1. Si(001)-(2×1):H surface, apart from the reacting sites, reaction C2H4(g) → C2H4* (addition to dangling bonds; one C atom bonds to each site) at the two atoms of one dimer (bare Ge and bare Ge), surface cell area 2.36 nm²: transition-state theory on HSE06-D3(BJ)//r²SCAN+rVV10 (remark: r2SCAN+rVV10 missed its lab check on barriers) log10 k (s⁻¹) for barrier crossing from the adsorbed state, 800 °C 10.6, log10 k (s⁻¹) for barrier crossing from the adsorbed state, 1000 °C 10.9
2. amorphous SiO2 with 4.1 OH per nm², reaction O-H* + SiHMe(OEt)2 → O-SiHMe(OEt)* + EtOH (first ligand exchange), 1.45 nm² cell: transition-state theory on rev-vdW-DF2//r²SCAN+rVV10 (remark: r2SCAN+rVV10 missed its lab check on barriers; one patch of a glass that a learned potential made) log10 k (s⁻¹) for barrier crossing from the adsorbed state, 100 °C -1.9, log10 k (s⁻¹) for barrier crossing from the adsorbed state, 200 °C 1.2, log10 k (s⁻¹) for barrier crossing from the adsorbed state, 300 °C 3.2, log10 k (s⁻¹) for barrier crossing from the adsorbed state, 400 °C 4.6
3. bare amorphous HfO2 surface, etch step *OH + *OH → *O + H2O(g) (H2O forming from OH and a neighbouring OH; once the site has reacted with 2 HBr), surface unit cell of 1.19 nm²: transition-state theory on ωB97M-V//r²SCAN+rVV10 (remark: not checked against measurements; one patch of a glass that a learned potential made; the initial surface may have a lower form; the products lie above the transition state) decimal logarithm of the rate constant for surmounting the barrier (s⁻¹) at T = 25 °C -10.1, decimal logarithm of the rate constant for surmounting the barrier (s⁻¹) at T = 250 °C -0.2, decimal logarithm of the rate constant for surmounting the barrier (s⁻¹) at T = 600 °C 5.1
4. hydrogen-passivated silicon (110) surface outside the reaction site, reaction SiH3* + H* → SiH2* + H2(g) (elimination from an adsorbed fragment; the group's H leaves with the other site's H) at two bonded surface atoms (Si-SiH3 and Si-H), surface cell area 1.25 nm²: transition-state theory on rev-vdW-DF2//r²SCAN+rVV10 (remark: not checked against measurements) decadic logarithm of the kinetic constant for passing over the barrier, k in s⁻¹, at 400 °C -4.7, decadic logarithm of the kinetic constant for passing over the barrier, k in s⁻¹, at 600 °C -0.7, decadic logarithm of the kinetic constant for passing over the barrier, k in s⁻¹, at 800 °C 1.8, decadic logarithm of the kinetic constant for passing over the barrier, k in s⁻¹, at 1000 °C 3.6
5. amorphous Si3N4 with 4.3 NH2 and 4.3 NH per nm², reaction N-H* + Hf(NMe2)4 → N-Hf(NMe2)3* + HNMe2 (first ligand exchange), surface cell area 1.16 nm²: transition-state theory on HSE06-D3(BJ)//r²SCAN+rVV10 (remark: r2SCAN+rVV10 missed its lab check on barriers; a more strongly bound state lies off this path; its edge-sharing tetrahedra may be unusually reactive; one patch of a glass that a learned potential made) log10 k (s⁻¹) for barrier crossing from the adsorbed state, 100 °C 8.8, log10 k (s⁻¹) for barrier crossing from the adsorbed state, 200 °C 9.6, log10 k (s⁻¹) for barrier crossing from the adsorbed state, 300 °C 10.1, log10 k (s⁻¹) for barrier crossing from the adsorbed state, 400 °C 10.4
6. otherwise clean Si(001)-2×1, with one C atom just under the site, reaction Cl* + H* → HCl(g) (recombinative desorption) at neighbouring atoms of two dimers in one row (Si-Cl and Si-H), 2.36 nm² cell: transition-state theory on rev-vdW-DF2//r²SCAN+rVV10 (remark: r2SCAN+rVV10 missed its lab check on barriers; a bare dimer is flat rather than buckled in some state; a state with two lone dangling bonds may have a lower, spin-polarized form; the products lie above the transition state) decadic logarithm of the kinetic constant for passing over the barrier, k in s⁻¹, at 400 °C -4.2, decadic logarithm of the kinetic constant for passing over the barrier, k in s⁻¹, at 600 °C -0.1, decadic logarithm of the kinetic constant for passing over the barrier, k in s⁻¹, at 800 °C 2.4, decadic logarithm of the kinetic constant for passing over the barrier, k in s⁻¹, at 1000 °C 4.1
7. clean AlAs(110), reaction Sb (adatom) + As (top layer) → Sb (top layer) + As (adatom) (an adatom's exchange into the top layer), 1.36 nm² cell: transition-state theory on r²SCAN+rVV10 (remark: not checked against measurements; a lower path may exist) decadic logarithm of the kinetic constant for passing over the barrier, k in s⁻¹, at 400 °C 1.7, decadic logarithm of the kinetic constant for passing over the barrier, k in s⁻¹, at 550 °C 3.7, decadic logarithm of the kinetic constant for passing over the barrier, k in s⁻¹, at 700 °C 5.0
8. hydroxylated α-Al2O3(0001) surface (15.3 bridging OH nm⁻²), reaction O-SiMe3* + NH3 → O-H* + SiMe3(NH2) (inhibitor's displacement; following O-H* + SiMe3(NMe2) → O-SiMe3* + HNMe2; the grafted Si is bonded to one O of the surface), surface cell area 1.37 nm²: transition-state theory on r²SCAN+rVV10 (remark: not checked against measurements) log10 k (s⁻¹) for barrier crossing from the adsorbed state, 300 °C -8.2, log10 k (s⁻¹) for barrier crossing from the adsorbed state, 400 °C -5.3
9. Ru(0001) surface, no adsorbates or surface termination groups, reaction NMe2* → MeN=CH2* + H* (ligand's decomposition on a metal; following HNMe2 → NMe2* + H), surface cell area 1.01 nm²: transition-state theory on RPBE//r²SCAN+rVV10 decadic logarithm of the kinetic constant for passing over the barrier, k in s⁻¹, at 100 °C 8.2, decadic logarithm of the kinetic constant for passing over the barrier, k in s⁻¹, at 200 °C 9.2, decadic logarithm of the kinetic constant for passing over the barrier, k in s⁻¹, at 300 °C 9.9, decadic logarithm of the kinetic constant for passing over the barrier, k in s⁻¹, at 400 °C 10.3